DFT results

| Compound | Space group | Case | Functional | Remark | Result |
|---|---|---|---|---|---|
| Sc$_{6}$SbSe$_{3}$ | P2$_{1}$/m, No. 11 | - | DFT (r2SCAN) | - | ΔH$_{f}$ -1.3 eV/atom |
| Pd$_{16}$O | I$\bar{4}$3m, No. 217 | - | DFT (r2SCAN) | the magnetic order is undecided | net spin moment 0.2 μB/atom |
| NbBi$_{8}$Sb$_{7}$O$_{32}$ | P$\bar{1}$, No. 2 | - | DFT (r2SCAN) | - | net spin moment 0.0 μB/atom |
| HgMgSi$_{2}$As$_{4}$ | I$\bar{4}$, No. 82 | - | hybrid DFT (HSE06) | - | calculated bandgap energy 1.5 eV |
| Rh$_{8}$Ti (301) | I4/mmm, No. 139 | - | RPBE | on (301), next to Rh | dissociative adsorption barrier of gas-phase CH$_{4}$ (RPBE) 0.936 eV; RPBE transition-state energy for CH$_{4}$ dissociation 0.94 eV |
| hexagonal TiBaO$_{3}$ | - | - | hybrid DFT (HSE06) | - | net spin moment 0.0 μB/atom |
| Ni$_{6}$Er$_{3}$Si$_{2}$ | Im$\bar{3}$m, No. 229 | - | DFT (r2SCAN) | - | bulk modulus B 135 GPa |
| In$_{2}$Mg$_{2}$Se$_{5}$ | P$\bar{3}$m1, No. 164 | - | r2SCAN+rVV10 | - | net spin moment 0.0 μB/atom |
| BiPbZnAs (11$\bar{2}$6) | R3m, No. 160 | - | RPBE | perhaps lowered by a distortion | surface energy 0.1 J m-2 |
| Hf$_{12}$MgBa$_{8}$O$_{32}$ | P1, No. 1 | spin polarization neglected | DFT (r2SCAN) | - | cell volume per atom 16 Å^3/atom |
| Au$_{2}$ThSi$_{2}$ (103) | I4/mmm, No. 139 | - | RPBE | - | RPBE ΔE$_{ads}$(*O) -1.42 eV |
| Cs2TcI4Cl2 | I4/mmm | - | r2SCAN+rVV10 | - | mass per unit volume 4.59 g cm⁻³; formation energy with respect to competing phases 23 meV per atom; E$_{coh}$ 3.09 eV/atom |
| Zr$_{4}$GaN$_{3}$ | P6$_{3}$/mmc, No. 194 | - | r2SCAN+rVV10 | - | ΔH$_{f}$ -1.7 eV/atom |
| ZrNbCo4 | F-43m | - | DFT (r2SCAN) | - | minimum site-exchange energy of two unlike atoms -0.49 eV |
| Y7NbSi8O28 | P1 | - | DFT (r2SCAN) | - | calculated bandgap energy 0.9 eV |
| Ga$_{3}$Co$_{2}$Mn (110) | P4/mmm, No. 123 | - | DFT (r2SCAN) | - | electron work function 4.7 eV |
| Ga$_{2}$Si$_{2}$O$_{7}$ | C2/m, No. 12 | - | DFT (r2SCAN) | - | shallow-donor binding energy in the hydrogenic effective-mass approximation 61.0 meV; effective donor Bohr radius a$_{D}$ 10.5 Å; total (electronic + ionic) dielectric constant ε$_{0}$ for screening of a point charge 11.4 |
| NiMo$_{2}$Sb | C2/m, No. 12 | - | DFT (r2SCAN) | - | ΔH$_{f}$ 0.2 eV/atom |
| AgPt$_{5}$Sc$_{6}$ (001) | Immm, No. 71 | - | DFT (r2SCAN) | - | surface energy 1.3 J m-2 |
| Th$_{3}$YN (111) | Pm$\bar{3}$m, No. 221 | - | DFT (r2SCAN) | - | surface energy 1.1 J m-2 |
| Pr$_{4}$Sb$_{3}$Se | P2/c, No. 13 | - | DFT (r2SCAN) | - | mass per unit volume 6.52 g cm⁻³; formation energy with respect to competing phases 1 meV per atom; N(E$_{F}$) 0.26 per eV per atom |
| Li24Nb7WO32 | Cm | - | HSEsol | - | cell volume per atom 9 Å^3/atom |
| Pd$_{5}$Li$_{7}$ | C2/m, No. 12 | - | DFT (r2SCAN) | - | net spin moment 0.0 μB/atom |
| Pr4HgSe3 | I4/mmm | - | r2SCAN+rVV10 | - | shear modulus 38 GPa; Young's modulus 98 GPa |